{"formula": "adsorbate-free Ir(111)", "case": "Mo atom (in Cl2MoO; bonded to O and 2 Cl, and to 2 Ir of the surface) of the adsorbed product of the step MoO2Cl2 → MoOCl2* + O*, 0.98 nm⁻² coverage", "xc": "PBEsol ΔSCF on r²SCAN+rVV10 geometries", "remark": "its lab check passed, but had no case like this; its calibration, in a metal, may not carry over; the product may have lower forms; less sure for a transition metal in a compound", "binding energy of the Mo 3d5/2 photoemission line (zero at the Fermi level, calibrated using one measured line) [eV]": 229.19}
{"formula": "adsorbate-free Mo(110)", "case": "surface Mo atom (bonded to 10 Mo, and to O and N of the adsorbate; 0.1 Å above the adsorbate-free surface's top heavy atom) beside intact adsorbed Co(CO)3(NO), 0.89 nm⁻² coverage", "xc": "r²SCAN ΔSCF on r²SCAN+rVV10 geometries", "remark": "its lab check passed, but had no case like this", "binding energy of the Mo 3d5/2 photoemission line (zero at the Fermi level, calibrated using one measured line) [eV]": 227.95, "XPS chemical shift of Mo 3d5/2 from the substrate component [eV]": 0.05, "Mo 3d5/2 initial-state shift vs. the substrate line [eV]": 0.16, "ΔBE_final(Mo 3d5/2) vs. substrate peak [eV]": -0.11}
{"formula": "hydroxylated wurtzite ZnO(10-10), with 3.0 terminal OH, 3.0 bridging OH and 3.0 H2O per nm²", "case": "Mo atom (in F6Mo; bonded to 6 F, and to O of the surface) of reacted MoF6 (turned into F6MoO (with O from the slab, on Zn)), coverage 0.75 per nm²", "xc": "PBEsol ΔSCF on r²SCAN+rVV10 geometries", "remark": "its lab check passed, but had no case like this; its calibration, in a metal, may not carry over; other products may be lower; less sure, as electrons probably drifted into a level that the hole pulls down; functionals disagree widely; less sure for a transition metal in a compound", "BE(Mo 3d5/2) relative to E_vac of the surface prior to adsorption (single-line experimental calibration) [eV]": 237.96}
{"formula": "adsorbate-free Co(0001)", "case": "Mo atom (bonded to 8 C, and to 4 Co of the surface) of intact adsorbed Mo(C6H6)2, 1.19 nm⁻² coverage", "xc": "RPBE ΔSCF on r²SCAN+rVV10 geometries", "remark": "its lab check passed, but had no case like this; partly dissociated, with a bond stretched by over 18%; its calibration, in a metal, may not carry over; about the mean of a spin-split line; less sure for a transition metal in a compound", "binding energy of the Mo 3d5/2 photoemission line (zero at the Fermi level, calibrated using one measured line) [eV]": 227.77}